Calculated properties

Within DFT-PBEsol, a neutral Si vacancy (site 2 of 2) in HfTiSi2O8 (P3) (36-atom cell, from the pure elements) is found to have a ΔE$_f$ of 13.43 eV.
A neutral C interstitial in LaZnRhGe2 (I-4m2) (25-atom cell, from the pure elements) was studied in SevenNet-l3i5 (machine-learned potential), where its ΔE$_f$ equals 2.27 eV.
A neutral N vacancy (4-fold site) in ScAlN2 (Pmc21) (32-atom cell, from the pure elements) was studied in hybrid DFT (HSE06) (remark: doubtful: it includes the strain energy of another functional's geometry), where its ΔE$_f$ equals 4.32 eV.
Within r²SCAN+SOC, a neutral Ta vacancy in Nb$_6$Ta$_2$Ti (C2/m) (supercell size: 36 atoms, reference: pure elements) (remark: doubtful: it includes the strain energy of another functional's geometry) is found to have a ΔE$_f$ of 2.92 eV.
Within hybrid DFT (HSE06), a neutral As vacancy (site 3 of 5) in As$_5$BGa$_4$ (R3m) (supercell size: 70 atoms, reference: pure elements) (remark: doubtful: it includes the strain energy of another functional's geometry) is found to have a ΔE$_f$ of 3.48 eV.
Neutral Zr on the Se site (4-fold site) in ScSe$_8$Zr$_4$ (R$\bar{3}$m) (supercell size: 26 atoms, reference: pure elements) was studied in PET-OMAD-S (machine-learned potential), where its ΔE$_f$ equals 3.39 eV.
Within DFT (LDA), a neutral Li interstitial in Bi$_2$KNa$_2$Rb$_3$ (P3m1) (supercell size: 32 atoms, reference: pure elements) (remark: doubtful: it includes the strain energy of another functional's geometry) is found to have a ΔE$_f$ of 0.56 eV.
Neutral Pt on the W site in InPt$_6$W (P4/mmm) (supercell size: 32 atoms, reference: pure elements) was studied in r²SCAN+SOC (remark: doubtful: it includes the strain energy of another functional's geometry), where its ΔE$_f$ equals 0.11 eV.
Within DFT (LDA), the neutral Bi self-interstitial in Ag$_2$BiCs$_4$P (Amm2) (supercell size: 32 atoms, reference: pure elements) (remark: doubtful: it includes the strain energy of another functional's geometry) is found to have a ΔE$_f$ of 0.52 eV.
A neutral C vacancy in Sc4CNSe2 (P2/m) (32-atom cell, from the pure elements) was studied in hybrid DFT (HSE06) (remark: doubtful: it includes the strain energy of another functional's geometry), where its ΔE$_f$ equals 2.44 eV.
Within DFT-PBEsol, a neutral Ni vacancy (4-fold site) in Ni$_2$Sb$_2$Sr (P4/nmm) (supercell size: 30 atoms, reference: pure elements) is found to have a ΔE$_f$ of 0.35 eV.
Within hybrid DFT (HSE06), a neutral Al vacancy (site 1 of 4) in Al$_9$Cu$_2$Ir (P4/mmm) (supercell size: 48 atoms, reference: pure elements) (remark: doubtful: it includes the strain energy of another functional's geometry) is found to have a ΔE$_f$ of 0.37 eV.
Within PET-OMat-S (machine-learned potential), neutral Sr on the Cs site in Bi$_2$Cs$_2$MgSr (P$\bar{4}$m2) (supercell size: 24 atoms, reference: pure elements) is found to have a ΔE$_f$ of 0.14 eV.
A neutral Sc vacancy (11-fold site) in Ge$_3$Sc$_5$ (Fmmm) (Ge-rich case, periodic cell with 32 atoms) was studied in SevenNet-l3i5 (machine-learned potential), where its ΔE$_f$ equals 0.60 eV.
Within TM, a neutral Pt vacancy (next to 11 Pt and 1 Te) in Pt$_8$Te (I4/mmm) (Pt-rich case, periodic cell with 27 atoms) (remark: doubtful: it includes the strain energy of another functional's geometry) is found to have a ΔE$_f$ of 1.29 eV.
Neutral La on the Ag site in Ag$_2$La$_5$Zn (I4/mcm) (supercell size: 32 atoms, reference: pure elements) was studied in AM05 (remark: doubtful: it includes the strain energy of another functional's geometry), where its ΔE$_f$ equals 0.54 eV.